DFT results

formula & symmetry & case & method & remark & result \\
\hline
bare NiSi(010), in the setting Pnma, whose b is the shortest axis & - & C atom (in CO; bonded to O, and to Ni of the surface) of reacted Ni(CO)4 (split into C3NiO3 (on Ni and Si) and CO (on Ni)), coverage 0.89 per nm² & r2SCAN ΔSCF on r2SCAN+rVV10 geometries & not checked against measurements; the thin slab distorts; the surface is metastable, as it has a lower form; other products may be lower & core-level C 1s binding-energy shift (relative to C bonded to O and Ni in gaseous Ni(CO)4, after adding the adsorbate-free surface's work function) -3.08 eV; initial-state part of the C 1s shift (relative to C bonded to O and Ni in gaseous Ni(CO)4, after adding the adsorbate-free surface's work function) -0.08 eV; final-state (screening) part of the C 1s shift (relative to C bonded to O and Ni in gaseous Ni(CO)4, after adding the adsorbate-free surface's work function) -3.00 eV \\
La in place of Zr at the 180° domain wall on (010) in polar orthorhombic (Pca21) ZrO2 & - & with the tetragonal pattern kept and the polar layers in register, charge -1, defect at (0, 0, 0) of the non-polar parent's cell, one defect per 54 Å² of wall & r2SCAN+rVV10 & - & shortest bond of La (at its best place at the wall) 2.30 Å; Bader charge of La (at its best place at the wall) 2.14 e; shortest bond of La (in its preferred domain) 2.24 Å; Bader charge of La (in its preferred domain) 2.14 e \\
Br atom transfer from adsorbed SiBr$_{2}$Cl$_{2}$ to the Si-terminated C54-TiSi$_{2}$(111) surface, leaving SiBrCl$_{2}$* & - & - & rev-vdW-DF2 & - & Si-Br distance in the transition state (breaking bond) 2.43 Å; magnitude of the transition state's imaginary frequency (rigid slab) 71 cm-1; net Bader charge on the adsorbate in the transition state -0.33 e; zero-point correction to the forward barrier -0.03 eV \\
NH adsorbed on amorphous SiO2 with 4.1 OH per nm² & - & coverage 0.69 per nm², intact & r2SCAN+rVV10 & one small patch, and a learned potential made the glass; the surface is metastable, as it has a lower form; at best metastable, as a reacted form is lower in r2SCAN+rVV10 & net Bader charge on the adsorbate 0.01 e; vacuum level shift on adsorption -0.14 eV; magnitude of the adsorbate's Hirshfeld spin moment 1.92 μB \\
gaseous RuF(CO)3 & - & name: tricarbonylfluororuthenium & ωB97M-V//ωB97X-D3(BJ) & not checked against measurements; unsure, as CCSD(T) disagrees & adiabatic electron affinity 2.41 eV \\
atomic ruthenium on the aluminum-terminated (110) facet of the CuAl$_{2}$ θ phase (one adatom per cell) & - & cut with its top layer 1.35 Å above the next (Al) layer, termination variant 1, 163 Å² surface cell & r²SCAN & - & mean Al-Ru bond length between added atoms and the substrate 2.56 Å; mean Cu-Ru bond length between added atoms and the substrate 2.99 Å \\
hydroxylated monoclinic HfO2(-111), with 2.3 terminal OH and 2.3 bridging OH per nm² & - & band of the skeletal bend at C bonded to Mo and O (mixed with the skeletal bend at Mo bonded to five C and O; skeletal bend at O bonded to C and Hf; the 3rd highest in wavenumber of 3 such; 4 modes per cell) at the reacting site after the step Mo(CO)6 → Mo(CO)5* + CO, 1.3 nm² cell & r2SCAN+rVV10 & such values missed their lab check in r2SCAN+rVV10; the product may have lower forms & harmonic wavenumber of the band's lowest mode 334 cm-1; harmonic wavenumber of the band's highest mode 393 cm-1 \\
3R-moly disulfide & R3m & H on the S site (H$_{S}$), substitutional site 3a, coordination number 3 with Mo ligands, mean bond length at the site 2.40 Å & r2SCAN+rVV10 & the spin is unsure & unpaired electrons (charge +1) 0.0; unpaired electrons (charge 0) 1; unpaired electrons (charge -1) 2; local moment on the H atom (charge 0, in its PAW sphere) -0.01 μB; local moment on the H atom (charge -1, in its PAW sphere) -0.02 μB \\